{"formula": "Pd2Cd", "sg": "P63/mmc", "xc": "PET-MAD-S 1.6 (machine-learned potential)", "elastic constant C11 [GPa]": 159.9, "elastic constant C12 [GPa]": 113.5, "elastic constant C13 [GPa]": 92.37, "elastic constant C33 [GPa]": 180.7, "elastic constant C44 [GPa]": -38.55}
{"formula": "RuRe₄", "sg": "No. 139", "case": "external pressure of 3 GPa", "xc": "PET-OMat-S (machine-learned potential)", "V/N [Å3/atom]": 14.7}
{"formula": "PbSi5C6", "sg": "P3m1", "case": "-1.6% biaxial strain in the (10-10) plane", "xc": "PET-MAD-S 1.6 (machine-learned potential)", "strain energy per atom [meV/atom]": 7.501, "average in-plane stress (tensile positive) [GPa]": -6.569}
{"formula": "CrCoSb₄", "sg": "No. 10", "xc": "DFT (PBEsol)", "density [g cm⁻³]": 8.109, "mean distance to the closest neighbouring atom [Å]": 2.549, "unit-cell edge length a [Å]": 5.818, "b [Å]": 3.210, "c [Å]": 6.555, "β (conventional cell) [°]": 90.16}